Computed values

Calculations on CsInBr₄ in I4₁/a with GGA-PBE yield a net moment of 0.0 μB/atom.
Calculations on CaZn in Cmcm with GGA-PBE yield a volume of 27 Å³/atom.
With GGA-PBE, we obtain for Na₂Fe₃F₈ in R3m a net moment of 0.0 μB/atom.
With an optimally tuned hybrid with spin-orbit coupling, we obtain for LiLuS₂ in R3̄m a calculated band gap of 3.5 eV.
Calculations on low-temperature phase MnBi in P6₃/mmc with r2SCAN+rVV10 yield a net moment of 1.9 μB/atom. As measured, it has a saturation moment per atom of 1.9 μB (low-temperature phase (LTP), low temperature, approximate, magnetometer).
Calculations on BaCu2S2 in Pnma with HSE yield a calculated least direct gap of 2.07 eV. Experiment gives it a band gap of 2.3 eV (α).
With r2SCAN+U, we obtain for TaMoO₄ in P4̄2₁m a spin polarisation of a current along its best direction of 0.0 %, a largest altermagnetic splitting of 0.00 eV, a mean altermagnetic splitting of 0.000 eV and a lead of the best altermagnetic order over the best other of -3.3 meV per magnetic atom.
Calculations on Pb₂InNbO₆ in R3 with r²SCAN yield a volume of 14 Å³/atom.
Calculations on FeVF8 in P21 (transition: Néel) with PBE force theorem, Monte Carlo yield a Néel temperature by the force theorem of 402 K.
Calculations on Tl2Pd3S4 in Fddd with r²SCAN yield a net moment of 0.0 μB/atom.
With r2SCAN+U, we obtain for Ba12Cr10O25(BO3)2 in P-6 a calculated band gap of 1.3 eV.
Calculations on SrPbCu₄O₄ in C2 (no spin) with r²SCAN yield a bulk modulus of 59 GPa.
Calculations on TaW₂Mo₃P₂ in I222 with r²SCAN yield an energy of formation of -0.4 eV/atom.
Calculations on AsCl₆ in C2/m with r2SCAN+D4 yield a volume of 30 Å³/atom.
Calculations on GeCl₂F₂ in P4̄3m with HSE yield a calculated band gap of 5.5 eV.
Calculations on HgRh₂SnSe₄ in P2/m with r²SCAN yield a shear modulus of 21 GPa and a Young's modulus of 56 GPa.
Calculations on orthorhombic BaF2 in Pnma with HSE yield a calculated least direct gap of 9.11 eV. In experiments on BaF2 (fluorite, Fm-3m), the smallest direct gap is 11.0 eV (single crystal, Γ15-Γ1 interband transition, above exciton peak, reflection spectra).
Calculations on rock-salt EuTe in Fm3̄m with r2SCAN+rVV10 yield a density of 6.74 g/cm³ and a cohesive energy of 4.42 eV/atom. Measurements on EuTe (Fm-3m) find a density of 6.48 g/cm³.
Calculations on Y₂Te₄O₁₁ in C2/c with r²SCAN yield a shear modulus of 41 GPa and a Young's modulus of 101 GPa.
With r2SCAN+rVV10, we obtain for U3ON2S3 in Pmmn (remark: the magnetic order is undecided) a largest atomic moment of 1.43 μB, a magnetisation of 0.33 T, a size of the spin polarisation at Fermi level of 100 % and a lead of parallel spins over the best other order of 4 meV per magnetic atom.
Calculations on KLaMn₄As₄ in P4/mmm with r²SCAN yield an energy of formation of -0.8 eV/atom.
Calculations on MnFe₃ in P6₃/mmc (no spin) with GGA-PBE yield a density of 8.97 g/cm³, a cohesive energy of 4.62 eV/atom and a states at Fermi level of 1.16 per eV per atom.
Calculations on cubic YOF in F4̄3m with r²SCAN yield a shear modulus of 74 GPa and a Young's modulus of 192 GPa.
With r²SCAN, we obtain for La₆Co₁₃In in I4/mcm a net moment of 1.0 μB/atom.